DFT results

At the r2SCAN+SOC level, n-type carriers in chalcopyrite BeSiN2 shows a highest power factor over relaxation time (300 K) of 7.0 ×10¹⁰ W/(m K² s), a highest power factor over relaxation time (600 K) of 22 ×10¹⁰ W/(m K² s) and a highest power factor over relaxation time (900 K) of 40 ×10¹⁰ W/(m K² s). According to r2SCAN+rVV10, Cs2HgPdCl6 (I4/mmm) has a mean phonon frequency (Cs) of 48 cm-1, a mean phonon frequency (Hg) of 77 cm-1, a mean phonon frequency (Pd) of 152 cm-1 and a mean phonon frequency (Cl) of 154 cm-1. At the r2SCAN level, Ba3MgSi2O8 (#147) shows a static dielectric constant of 19.1. At the r2SCAN+rVV10 and r2SCAN level, SnN2Se2 (#12) shows a mean longitudinal polar phonon of 24 meV. At the HSE06 level, the barium strontium bismuth oxide Ba3SrBiO6 (#148) shows an electronic permittivity of 4.08, a refractive index of 2.02, a birefringence of 0.035, a reflectance below the gap of 0.114 and an electronic polarisability of 24.6 Å³ per formula unit. According to r2SCAN+U, the strontium magnesium iron oxide SrMg14FeO16 (#47) has a rms displacement along one axis at 0 K (Sr) of 0.035 Å, a rms displacement along one axis at 0 K (Mg) of 0.050 Å, a rms displacement along one axis at 0 K (Fe) of 0.039 Å and a rms displacement along one axis at 0 K (O) of 0.055 Å. According to r2SCAN, the zirconium nickel silicide ZrNi2Si2 (#139) has a percent change of axes for 1 percent of volume (a) of 0.38 and a percent change of axes for 1 percent of volume (c) of 0.24. At the r2SCAN+rVV10 level, MgSb2F12 (#2) (calculated at 300 K) shows a lattice thermal conductivity of 1.6 W/(m K), an isotopically pure lattice thermal conductivity of 1.6 W/(m K), a lattice thermal conductivity in 100 nm grains of 1.4 W/(m K), a lattice thermal diffusivity of 0.62 mm²/s, an isochoric heat capacity of 2.60 MJ/(m³ K) and a heat capacity weighted anharmonic linewidth percent of frequency of 3.1. At the r2SCAN+rVV10 level, Mg(HSeO3)2·4H2O (C2/c) shows a rms displacement along one axis at 0 K (Mg) of 0.055 Å, a rms displacement along one axis at 0 K (H) of 0.136 Å, a rms displacement along one axis at 0 K (Se) of 0.046 Å and a rms displacement along one axis at 0 K (O) of 0.073 Å. According to r2SCAN, the magnesium mercury zinc sulfide MgHgZn2S4 (#121) (calculated at 300 K) has a frequency below which heat is carried (50%) of 26 cm-1 and a frequency below which heat is carried (90%) of 123 cm-1. At the r2SCAN level, ZrNb3C4 (R-3m) shows a resistivity rise at 300 K of 0.41 % per K, a resistivity at 77 K of 4.2 μΩ cm, a resistivity of 8nm wire along best of three axes at 300 K of 49 μΩ cm, a current weighted mean free path at 300 K of 3.4 nm, a Drude lifetime at 300 K of 4.5 fs and an electronic thermal conductivity by Wiedemann Franz at 300 K of 21 W/(m K). At the r2SCAN+U and HSE06 level, the silver zinc nickel fluoride Ag2ZnNiF6 (#2) shows an electronic permittivity of 2.71, an ionic permittivity of 5.91, a refractive index of 1.64, a birefringence of 0.010, a reflectance below the gap of 0.059 and an electronic polarisability of 10.6 Å³ per formula unit.